First-principles data

According to DFT-PBE, tetragonal ordered Mg0.5Zn0.5F2 (I41/amd, #141) (pressure: 5 GPa) (remark: doubtful) has a directional harmonic mean hole mass ⟨1/m_h*⟩⁻¹ of 2.437 m_e. According to GLLB-SC, orthorhombic ordered Sn0.5Si0.25Ge0.25O2 (Immm, #71) has a directional harmonic mean hole mass ⟨1/m_h*⟩⁻¹ of 1.593 m_e. At the GLLB-SC level, a two-dimensional crystal of W3S4Se2 (remark: doubtful) shows a directional harmonic mean hole mass ⟨1/m_h*⟩⁻¹ of 0.415 m_e. According to r2SCAN+D3(BJ)-ATM, hexagonal BiNbC2 (P63mc, #186) (pressure: 0.5 GPa) has a directional harmonic mean hole mass ⟨1/m_h*⟩⁻¹ of 0.430 m_e. At the DFT-PBE level, rhombohedral ordered Mg0.4Zn0.6O (R3m, #160) (pressure: 6 GPa) shows a directional harmonic mean hole mass ⟨1/m_h*⟩⁻¹ of 0.844 m_e. According to SCAN, monoclinic ordered Sc0.375In0.25Al0.375N (Cm, #8) has a directional harmonic mean hole mass ⟨1/m_h*⟩⁻¹ of 0.522 m_e. According to DFT-PBE, GeHf2O6 (C222) (remark: doubtful) has a directional harmonic mean hole mass ⟨1/m_h*⟩⁻¹ of 2.824 m_e. At the revPBE+D3(BJ) level, rhombohedral ordered AlP0.5As0.5 (R3m, #160) shows a directional harmonic mean hole mass ⟨1/m_h*⟩⁻¹ of 0.296 m_e, a G_VRH of 46.19 GPa, a Young's modulus (Voigt–Reuss–Hill average) of 117.2 GPa, a C11 of 155.7 GPa and a C12 of 53.79 GPa. At the WC level, ZrSiO4 (P4/nbm) (remark: doubtful) shows a directional harmonic mean hole mass ⟨1/m_h*⟩⁻¹ of 1.871 m_e. According to DFT (LDA), orthorhombic PbAs2S4 (Pnma, #62) has a directional harmonic mean hole mass ⟨1/m_h*⟩⁻¹ of 0.810 m_e. According to r2SCAN+D3(BJ), monoclinic In2NbSbO8 (Cm, #8) (remark: doubtful) has a directional harmonic mean hole mass ⟨1/m_h*⟩⁻¹ of 5.657 m_e. According to mBJ, 4H-zinc sulfide has a directional harmonic mean hole mass ⟨1/m_h*⟩⁻¹ of 0.599 m_e. In the lab, ZnS (wurtzite, P63mc) shows a hole mass of 0.6 m_e. At the rVV10 level, GeSn3O4 (P4mm) (remark: doubtful) shows a directional harmonic mean hole mass ⟨1/m_h*⟩⁻¹ of 2.219 m_e. According to TASK, monoclinic ordered ZnS0.25Se0.5Te0.25 (Cm, #8) has a directional harmonic mean hole mass ⟨1/m_h*⟩⁻¹ of 0.358 m_e. According to GLLB-SC, tetragonal NaBiSn2O6 (P4mm, #99) (pressure: 4.5 GPa) (remark: doubtful) has a directional harmonic mean hole mass ⟨1/m_h*⟩⁻¹ of 2.327 m_e. According to DFT-PBE, cubic ordered Mg0.5Zn0.5In2O4 (F-43m, #216) ((001)-plane biaxial strain: -3%) (remark: doubtful) has a directional harmonic mean hole mass ⟨1/m_h*⟩⁻¹ of 3.784 m_e. According to DFT-PBEsol, orthorhombic tantalum pentoxide (Ta2O5) (Cmmm, #65) ((001)-plane biaxial strain: +0.5%) has a directional harmonic mean hole mass ⟨1/m_h*⟩⁻¹ of 2.178 m_e, an energy relative to the unstrained structure of 1.095 meV per atom and an avg. in-plane stress (+ = tension) of 2.898 GPa. At the GLLB-SC level, CuI (P3m1) (+2% biaxial strain in the (0001) plane) shows a directional harmonic mean hole mass ⟨1/m_h*⟩⁻¹ of 0.614 m_e. Measurements on unstrained CuI (F-43m) find a hole mass of 1.4 m_e (from emission band temperature shift, exciton-electron collision emission). At the rev-vdW-DF2 level, GeBi2Sb2Te7 (P-3m1) (remark: doubtful: the gap is so narrow that the bands may be inverted) shows a directional harmonic mean hole mass ⟨1/m_h*⟩⁻¹ of 0.051 m_e. At the PBE+D3(BJ) level, β-InSe (P63/mmc) shows a directional harmonic mean hole mass ⟨1/m_h*⟩⁻¹ of 0.118 m_e. In experiments on InSe (hexagonal), the hole mass is 0.5 m_e (in the basal plane). At the SCAN level, orthorhombic calcium carbonate (CaCO3) (Pnma, #62) ((001)-plane biaxial strain: +1.6%) (remark: doubtful) shows a directional harmonic mean hole mass ⟨1/m_h*⟩⁻¹ of 2.804 m_e. At the DFT-PBE level, Ge2OF5 (C2/m) (remark: doubtful) shows a directional harmonic mean hole mass ⟨1/m_h*⟩⁻¹ of 2.184 m_e. At the DFT-PBEsol level, orthorhombic GaAlBP3 (C2221, #20) (+3% [010]/[001] shear strain) shows a directional harmonic mean hole mass ⟨1/m_h*⟩⁻¹ of 0.340 m_e. According to DFT (LDA), monoclinic ordered Sn0.5Ge0.5Bi2S4 (C2/m, #12) (remark: doubtful: the gap is so narrow that the bands may be inverted) has a directional harmonic mean hole mass ⟨1/m_h*⟩⁻¹ of 0.148 m_e.